Task: estimate the SevenNet-l3i5+D3(BJ) (machine-learned potential) result for ordered GaSe0.75S0.25 in Pm, No. 6.
Answer: lowest Γ-point phonon frequency excluding acoustic modes (imaginary reported as negative) 48.58 cm-1

Task: estimate the LDA result for SnGe2S3 in P4/mmm, No. 123.
Answer: lowest Γ-point phonon frequency excluding acoustic modes (imaginary reported as negative) -103.1 cm-1

Q: What does Stillinger-Weber (force field) give for an isolated sheet of ordered W0.5Mo0.5S2 (+4% equibiaxial in-plane strain)?
A: The lowest Γ-point phonon frequency excluding acoustic modes (imaginary reported as negative) is 137.1 cm-1.

Q: What does MACE-MPA-0+D3(BJ) (machine-learned potential) give for ordered Mg0.25Zn0.75S in P3m1, No. 156 (biaxially strained by +3% in the (0001) plane)?
A: The lowest Γ-point phonon frequency excluding acoustic modes (imaginary reported as negative) is 52.75 cm-1.

Q: What does SevenNet-l3i5 (machine-learned potential) give for La2YScO6 in P3m1?
A: The lowest Γ-point phonon frequency excluding acoustic modes (imaginary reported as negative) is 50.34 cm-1.

Task: estimate the PBE result for ordered Ga0.5Al0.5P in P3m1, No. 156.
Answer: lowest Γ-point phonon frequency excluding acoustic modes (imaginary reported as negative) 90.06 cm-1, ⟨ε∞⟩ 9.303 and mean long-wavelength refractive index 3.050

Task: estimate the PET-OMAD-S (machine-learned potential) result for Zn5Sn in R32, No. 155.
Answer: lowest Γ-point phonon frequency excluding acoustic modes (imaginary reported as negative) -25.67 cm-1

Q: What does MEAM (force field) give for TiAl2 in Cmmm (-2.4% uniaxial strain along [100])?
A: The lowest Γ-point phonon frequency excluding acoustic modes (imaginary reported as negative) is 192.2 cm-1.